Calculated properties

crystal	symmetry	case	theory	remark	ΔEf [eV atom⁻¹]
CuS2C2O6Cl6	P-1	-	r2SCAN	doubtful: it includes the strain energy of another functional's geometry	-0.67
C₁₀H₁₂As₂O₈S₂	#2	-	HSE06+D3(BJ)	doubtful: the cell isn't fully relaxed	-0.37
Y₃Pt₂Ag₃	#189	-	BEEF-vdW	-	-0.75
Ta₃TiC₂Si₂	#156	-	r2SCAN	-	-0.67
Zn₃SbI₃	#6	-	SG4	-	-0.39
YTaN₂O	#12	-	RPA@r²SCAN	doubtful: it includes the strain energy of another functional's geometry	-2.04
TiZrBi	#129	-	r2SCAN	-	-0.20
TiTa₄Cr₅	#123	-	LDA	doubtful: it includes the strain energy of another functional's geometry	0.03
Pb₂MgSn₂S₅	#166	-	PET-OMat-S (machine-learned potential)	-	-0.64
V₄Ru₄Zn₃Cu	#107	-	LDA	doubtful: it includes the strain energy of another functional's geometry	-0.24
BaAg₄Sb₂	#166	-	PET-MAD-S 1.6 (machine-learned potential)	-	-0.39
Rb₂AgRhCl₆	#225	-	LDA	doubtful: it includes the strain energy of another functional's geometry	-1.44
WP	Fm-3m	-	PBEsol	-	0.33
SOBr2	P21/m	-	r²SCAN+D3(BJ)	-	-0.62
MgCd₃Se₂Te₂	#156	-	r2SCAN	-	-0.77
MnFe2MgN	P4/mmm	-	r2SCAN	doubtful: it relaxed to a cell whose proportions differ from the given one's by over 8%	-0.12
Pd₂B	#140	-	HSE06	-	-0.18
Bi₃O	#193	-	HSE06	-	-0.05
SrPbHf₂O₆	#44	-	PBEsol	-	-3.09
NiAgCu₂	#10	-	r2SCAN	doubtful: it includes the strain energy of another functional's geometry	0.18
Ba₂Pd₃SiZn₄	#21	-	PBEsol	-	-0.41
NiTi₂Te₄	#12	-	vdW-DF-C09	-	-0.55
Sr₂MgTe₃	#164	P-3m1 order with 17% unlike pairs	PBEsol	-	-1.40
Pb₃HgS₂Se₂	#160	-	HSE06	doubtful: it includes the strain energy of another functional's geometry	-0.43
Ga₂Te₂S₃	#12	-	MACE-MPA-0+D3(BJ) (machine-learned potential)	-	-0.36
MnCo₂Fe₉	#123	-	PET-OMat-S (machine-learned potential)	-	0.07
PbHOBr	#186	-	PBEsol	-	-1.12
TiRuNi₃Al₃	#38	-	WC	doubtful: it includes the strain energy of another functional's geometry	-0.64
Cu₂CdGeSeS₃	#1	P1 order with 50% unlike pairs	r2SCAN	-	-0.48
Hf2Nb3MoN6	Amm2	-	SevenNet-0 (machine-learned potential)	-	-1.13
Ta₂Ni₂AlIn	#115	-	RPA@r²SCAN	-	-0.17
Ti2MnPd2CoAl2	P-4m2	-	PBEsol	-	-0.59